Computed values

| Compound | Space group | System | Theory | Remark | Result |
|---|---|---|---|---|---|
| gas-phase reaction Rh(EtCp)(chd) → Rh(cyclo[CH2CHCHCHCHCH]) + cyclo[C(CH2CH3)CHCH2CHCH] | - | chd: 1,3-cyclohexadiene | rev-vdW-DF2//PBE0-D3(BJ) | not checked against measurements; a ground state's spin is unsure | ΔrH(298 K) 339.0 kJ mol⁻¹ |
| reactant complex of the gas-phase reaction Mo(MeCp)(CO)2(NO) + SiH(NH2)3 → MoH(CO)2(NO) + Si(NH2)3(cyclo[C(CH3)CHCHCHCH]) | - | singlet; second reactant: a molecular model of a hydride on nitride; surface modeled: silicon nitride | PW6B95-D3(BJ)//ωB97X-D3(BJ) | not checked against measurements | ΔH(298 K) relative to separated reactants -22.2 kJ mol⁻¹ |
| W replacing Si at the (110) twin boundary in NiSi with the MnP structure | - | one solute per 0.68 nm² of boundary area | PBEsol | not checked against measurements; the fracture surfaces are metastable | Rice-Wang change in work of separation per solute atom, solute at its most stable site on either fracture surface (negative if embrittling) -0.19 eV |
| hcp Co | P63/mmc | - | r²SCAN+rVV10 | - | change in equilibrium volume relative to rev-vdW-DF2 -1.2 % |
| otherwise clean Si(001)-2×1, with its top layer of Ge | - | reaction SiH2* → SiH* + H* (decomposition of an adsorbed fragment; the group's H moves to a surface Ge atom that is two bonds from its site) bridging the two atoms of one dimer (Ge and Ge), 2.36 nm² cell | transition-state theory on r²SCAN+rVV10 | this method missed its lab check on barriers; the path was followed in a higher electronic state | log10 k (k in s⁻¹) at 400 °C 3.5; log10 k (k in s⁻¹) at 600 °C 5.7; log10 k (k in s⁻¹) at 800 °C 7.0; log10 k (k in s⁻¹) at 1000 °C 7.9 |
| diamond cubic Si | Fd-3m, cubic | Ti interstitial defect, charge +1, spin 3/2, about Td symmetry, nucleus: Si with 4 Si at 2.35 to 2.36 Å, 4.53 Å from the atom with the most spin, mean of 12 alike | HSE06 | the isotropic part lacks core polarization | ²⁹Si A-tensor principal component of least magnitude -1.87 MHz; ²⁹Si hyperfine parameter A2 (principal values ordered by magnitude) -1.92 MHz; largest-magnitude principal value of the ²⁹Si hyperfine tensor -2.28 MHz |
| cubic C | Fd-3m, cubic | C–C complex (C_i–C_i), charge -1, spin 1/2, about C1 symmetry, nucleus: C with 4 C at 1.50 to 1.55 Å, 2.54 Å from the atom with the most spin | PBEsol on HSE06 geometries | - | isotropic ¹³C hyperfine coupling constant 28.3 MHz; b(¹³C) (where A∥ = a + 2b) 2.24 MHz; ∫(ρ↑ − ρ↓) dV over the atom's Voronoi cell 0.022 electrons |
| substrate-free HfO2 film 8 cation layers thick, cut parallel to the (100) plane of the tetragonal P42/nmc crystal | - | orientation given for a 3.6 × 3.6 × 5.2 Å bulk cell, each surface carrying 3 adsorbed HF per 37 Å² | r²SCAN+rVV10 | not checked against measurements; it may have no barrier to the lower form; sensitive to the arrangement of H; only metastable; the k-mesh can miss a band edge | mean IE of the two faces 7.74 eV; electron affinity averaged over both surfaces 2.63 eV; computed band gap (counting any surface states) 5.11 eV |
| Rh(acac)(CO)2 adsorbed on Rh(111) precovered with 3.8 NH per nm² | - | 1.57 nm² cell, acac: acetylacetonate | r²SCAN+rVV10//rev-vdW-DF2 | the same calculation in rev-vdW-DF2 missed its lab check on clean surfaces; the slab's lower magnetic state isn't used | E_ads (negative if bound) -3.46 eV; change in adsorbate binding energy from the clean surface (positive = weakened, negative = strengthened) 0.48 eV |
| Ga-O bond cleavage by H3PO4 in aqueous solution in Ga(OH)2(H2O)-OZn(OH)(H2O)2 (a cluster model for In, Ga, Zn or Sn oxides such as IGZO or ITO) | - | extra explicit waters: 3, etchant: 1 M, path: new group binds to the metal first | ωB97M-V/SMD//B3LYP-D4 | this method missed its lab check; the change with temperature is unreliable; the metal has fewer neighbors than in many solids, so may react far more easily than its film; the metal may hold too few waters; ωB97M-V's barriers on metals are below measured ones; forms with a further bridge, which can be much lower, were left out | ΔG‡ at 80 °C (maximum rise in G from the reactants or any prior minimum) 45.4 kJ mol⁻¹; log10 of the Eyring rate constant per bond (s⁻¹) at 80 °C and 1 M etchant 6.1; ΔG‡ at 160 °C (maximum rise in G from the reactants or any prior minimum) 46.0 kJ mol⁻¹; log10 of the Eyring rate constant per bond (s⁻¹) at 160 °C and 1 M etchant 7.4 |
| the reaction SiF(CH3)3* → Si(CH3)3* + F* on Ir(111) | - | - | rev-vdW-DF2 | this method missed its lab check | forward activation barrier from the adsorbed reactant 1.17 eV; Ea,app (from the gas-phase reactant) 0.75 eV |
| OSiO* → SiO* + O* on the Si-terminated tetragonal MoSi2(112) surface | - | - | rev-vdW-DF2 | - | stretched O-Si bond length in the TS geometry (bond breaking) 2.25 Å; magnitude of the imaginary vibrational wavenumber at the saddle point, slab kept rigid 75 cm⁻¹; net atomic Bader charges summed over the adsorbate in the transition state -2.05 e; zero-point vibrational energy correction to the forward reaction barrier -0.05 eV |
| Zn(iPr-amd)(C2H5) adsorbed on Cu(111) | - | iPr-amd: N,N'-diisopropylacetamidinate | rev-vdW-DF2 | some starts fell apart, so it may be short-lived | shortest Zn-Cu distance (adsorbate Zn, surface Cu) 2.56 Å; shortest N-Cu distance (adsorbate N, surface Cu) 2.10 Å; d_Zn–C of the adsorbed species 2.01 Å; longest C–C bond in the adsorbed species 1.53 Å; d_Zn–N of the adsorbed species 2.10 Å; longest C-N bond length in the adsorbate 1.50 Å |
| gas-phase ion-pair formation e⁻ + TaCl5(py) → TaCl4(py)⁺ + Cl⁻ + e⁻ | - | py: pyridine | ωB97M-V//ωB97X-D3(BJ) | not checked against measurements | thermochemical threshold Eth(0 K) 6.59 eV |
| gaseous Zr(MeCp)2(OMe) | - | name: methoxobis(methylcyclopentadienyl)zirconium | binary-encounter-Bethe (BEB) theory on Hartree-Fock orbitals with an ωB97M-V threshold | not checked against measurements; Hartree-Fock's electronic state may differ from DFT's | electron-impact total ionization cross section (TICS) at 50 eV 34.0 Å²; electron-impact total ionization cross section (TICS) at 70 eV 36.0 Å²; electron-impact total ionization cross section (TICS) at 100 eV 35.0 Å²; electron-impact total ionization cross section (TICS) at 200 eV 27.8 Å²; electron-impact total ionization cross section (TICS) at 500 eV 16.3 Å²; electron-impact total ionization cross section (TICS) at 1000 eV 9.88 Å² |
| antipolar orthorhombic (Pbca) Hf0.5Zr0.5O2 with Mg on 3.12% of the cation sites and compensating vacancies on 1.56% of the O sites | - | clamped to the polar phase's (001) plane at -1% biaxial strain, in its own lowest orientation, one quasi-random Zr16Hf15MgO63 cell | PBEsol | not checked against measurements | minimum pseudocubic lattice parameter 4.983 Å; intermediate pseudo-cubic cell parameter 5.095 Å; longest cell edge in the pseudocubic setting 5.181 Å |
| melt-quenched amorphous InGaZnO4 (quench rate 3 K/ps) | - | In atom (with a share of the trapped electrons; neighbours O at 2.27, 2.30, 2.35, 2.44 and 2.51 Å; H at 2.03 Å; nearest metal Ga at 2.73 Å; 1.74 Å from the defect) at an O vacancy holding one H (charge -1; as H on metal; the missing O was bonded to 2 In and 1 Ga; nearest metals Ga at 1.7 Å, In at 1.8 Å, In at 2.2 Å, Ga at 3.3 Å and Zn at 3.5 Å) | LAK on r²SCAN geometries | such values missed their lab check, which had only other elements; a learned potential made the glass; it may ionize in a larger cell; metals trap two of the electrons, and in HSE06 such forms are almost never as stable as charge +1 | nuclear quadrupole interaction constant C_Q(¹¹⁵In) -251 MHz; electric-field-gradient (EFG) asymmetry η 0.84 |
| clean RuAl(110) surface | - | C atom (in C10H9Ru; bonded to H and 2 C, and to Ru of the surface) of reacted RuCp2 (split into C10H9Ru (on Al and Ru) and H (on Ru)), θ = 1.00 nm⁻² | RPBE ΔSCF on r²SCAN+rVV10 geometries | not checked against measurements; other products may be lower | vacuum-referenced C 1s binding-energy shift (work function of the adsorbate-free surface added) vs. C bonded to H, 2 C and Ru in gas-phase bis(cyclopentadienyl)ruthenium -1.53 eV |
| substitutional W on an In site with added H near the amorphous Al2O3/amorphous In3GaZn2O8 interface | - | 2.5 angstroms inside the In3GaZn2O8 (amorphous) from interface 1 | r²SCAN | one site in one model; not checked against measurements | binding energy with respect to atomic H (positive = exothermic binding), q = +3 → +3 2.36 eV |
| reaction Al(CH3CH(CH2)CH3)(iPr-amd)* → Al(CH3CH(CH2)CH3)* + iPr-amd* on Al/Co-terminated CoAl(110) | - | iPr-amd: N,N'-diisopropylacetamidinate | optB88-vdW//rev-vdW-DF2 | this method puts whole depositions too far uphill | energy change of the surface reaction, each species adsorbed on its own 0.18 eV |
| pair of neutral Si and Tc atoms in vacuum | - | collision: head-on, energy: CM frame, electronic state: lowest found | scalar-relativistic MP2 | not checked against measurements | turning-point distance for a collision energy of 1 eV 1.657 Å; turning-point distance for a collision energy of 3 eV 1.591 Å; turning-point distance for a collision energy of 10 eV 1.445 Å; turning-point distance for a collision energy of 30 eV 1.247 Å; turning-point distance for a collision energy of 100 eV 1.000 Å; turning-point distance for a collision energy of 300 eV 0.761 Å |
| AlH(CH3)2 adsorbed on Al-terminated θ-CuAl2(001) precovered with 2.2 acac per nm² | - | 1.83 nm² cell, acac: acetylacetonate | RPBE//rev-vdW-DF2 | the same calculation in rev-vdW-DF2 missed its lab check on clean surfaces; the surface itself rearranges; the layer rearranges into a lower form than its reference | E_ads (negative if bound) -0.37 eV |
| tungsten (110) surface, bare before adsorption, with 1.2 × 10¹⁴ F atoms/cm² adsorbed | - | reaction HF(g) → F(surface) + 1/2 H2(g), simulation cell with a 0.85 nm² cross-section parallel to the surface | RPBE//r²SCAN+rVV10 | r2SCAN+rVV10 missed its lab check | mean energy change of the reaction on going from zero to this coverage -0.82 eV |
| formation of MoOBr2* and O* from MoO2Br2* on the Mo/N-terminated β-Mo2N(001) slab | - | - | optB88-vdW//rev-vdW-DF2 | this method puts whole depositions too far uphill | energy change of the surface reaction, each species adsorbed on its own 1.30 eV |